r²SCAN predicts that CsPbSi2O4Cl [P-3m1] has a magnetization M of 0.00 Bohr magnetons per atom.

r2SCAN+rVV10 gives CuGe6Te7 [R3] a magnetization M of 0.00 Bohr magnetons per atom.

r²SCAN predicts that La4Y2Cu3P3O6 [Cmc21] has a magnetization M of 0.00 Bohr magnetons per atom.

r2SCAN+rVV10 gives CsHg4 [I4/mmm] a magnetization M of 0.00 Bohr magnetons per atom.